First-principles data

CaMn4Se8Zn (space group F-43m) / PW91 (remark: not the ground state; doubtful: it includes the strain energy of another functional's geometry) / energy of mixing from ZnMn2Se4 and CaMn2Se4 in the Fd-3m structure: 18.20 meV/atom